Computed values

compound, space group, case, theory, strain normal to the (0001) plane [%]
LiSc2BiO6, R3, (0001) in-plane biaxial strain of -2.25%, HSE06, 1.731